DFT results

Compound  Symmetry  System  Method  Remark  Result
A15 Cr3Ge  -  lead dopant on a germanium site (PbGe), site fraction 1/8  SG4  -  density of states within about 0.4 eV of the Fermi energy 0.804 states/eV per atom
Sc2Ru3In(100) slab  No. 65  8.8 Å thick  PBEsol  -  electron work function 4.35 eV
PtNi5Sn2  No. 139  germanium dopant on a tin site (GeSn), site fraction 1/8  PBEsol  -  density of states within about 0.4 eV of the Fermi energy 0.732 states/eV per atom
MnNiN2  No. 122  -  LDA  -  density of states within about 0.4 eV of the Fermi energy 0.707 states/eV per atom
Mo2Ir3Co3  No. 187  tungsten dopant on a molybdenum site (WMo) (site 1 of 2), site fraction 1/6  PBEsol+DMFT  -  largest screened d-shell local moment in the paramagnetic phase 0.415 μB; max. d-shell μ_inst 1.772 μB
Cu2Zn3(100) slab  No. 43  4.3 Å thick  HSEsol  doubtful: it includes the strain energy of another functional's geometry  surface energy σ 1.12 J m⁻²
HfCr6P4  P-6m2  As substituting for P (6-fold site), 1 in 12  PET-OMat-S (machine-learned potential)  doubtful: it relaxed to a cell whose proportions differ from the given one's by over 8%  substitutional energy 1.07 eV
Ti2Ta2N3  No. 69  -  PET-OMat-S (machine-learned potential)  -  average volume per atom 11.4 Å³/atom